With r²SCAN ΔSCF on r²SCAN+rVV10 geometries, we obtain for a surface Ru atom (bonded to 9 Ru, and to O of the adsorbate; 0.1 Å above the adsorbate-free surface's top heavy atom; one of 4 alike) beside the adsorbed product of the step MoO2Cl2 → MoOCl2* + O* on bare Ru(0001) surface (adsorbate coverage of 0.99 per nm²) (remark: its lab check passed, but had no case like this; the product may have lower forms) a core-level Ru 3d5/2 binding energy (from the Fermi level, calibrated to one measured line) of 279.91 eV, a core-level Ru 3d5/2 binding-energy shift (relative to the substrate's own line) of -0.09 eV, an initial-state part of the Ru 3d5/2 shift (relative to the substrate's own line) of 0.03 eV and a final-state (screening) part of the Ru 3d5/2 shift (relative to the substrate's own line) of -0.12 eV.

Calculations on a surface Ru atom (bonded to 6 Al and 4 Ru, and to F of the adsorbate; 0.1 Å above the adsorbate-free surface's top heavy atom) beside intact adsorbed CF3 on bare (110) face of RuAl (adsorbate coverage of 1.00 per nm²) with PBEsol ΔSCF on r²SCAN+rVV10 geometries (remark: its lab check passed, but had no case like this; its calibration, in a metal, may not carry over; at best metastable, as a reacted form is lower) yield a core-level Ru 3d5/2 binding energy (from the Fermi level, calibrated to one measured line) of 278.63 eV.